HSE06 gives half-Heusler SnPdTi a computed direct gap Eg,dir of 1.650 eV. GW (G₀W₀@r2SCAN) gives ordered In0.25Ga0.75As (Pm) a computed direct gap Eg,dir of 0.849 eV. Experimentally, In0.25Ga0.75As (alloy, F-43m) has a band gap of 1.18 eV (film, strained on GaAs, optical measurement). evGW@r2SCAN gives the lanthanum zinc nickel oxide La2ZnNiO6 (R-3) a computed direct gap Eg,dir of 3.164 eV. DD-RSH-CAM predicts that schiavinatoite (BNbO4) has a computed direct gap Eg,dir of 5.239 eV.